Compound & System & Method & Remark & d_min(Si_ads···F_surf), nonbonded [Å] & Largest-magnitude change in Si-Si bond length on adsorption (signed) [Å] & Largest adsorption-induced change in Si-H bond length [Å] \\
\hline
Si2H6 adsorbed on fluorinated anatase TiO2(101), with 5.2 terminal F and 5.2 bridging F per nm² & coverage 0.86 per nm², intact & r2SCAN+rVV10 & at best metastable, as a reacted form is lower in r2SCAN+rVV10 & 3.26 & 0.003 & 0.002 \\